Simulation summary

Crystal & Space group & Functional & Result \\
\hline
Sn3Lu5 & P63/mcm & r2SCAN & ħω_p 1.96 eV; square root of the mean-square Fermi velocity 2.69 ×10⁵ m/s; resistivity–mean free path product (ρλ) 39.1 ×10⁻¹⁶ Ω m²; smallest intraband plasma frequency 1.89 eV; maximum Drude plasma frequency 2.09 eV; product of resistivity and electron mean free path along the most favourable axis 31.9 ×10⁻¹⁶ Ω m² \\
IrRh2Co & I-4m2 & r2SCAN & ρλ along the worst axis 7.46 ×10⁻¹⁶ Ω m²; transport spin polarization Pt -27 % \\